Formula; Symmetry; Theory; Result
trigonal CaBe2P2; P-3m1, #164; HSEsol; "calculated smallest valence-to-conduction band separation at the same k-point 2.13 eV; mass per unit volume 2.54 g/cm^3; energy relative to competing phases -124 meV/atom"
rhombohedral K3VSe4; R3c, #161; PBE; total magnetic moment per atom 0.00 μB per atom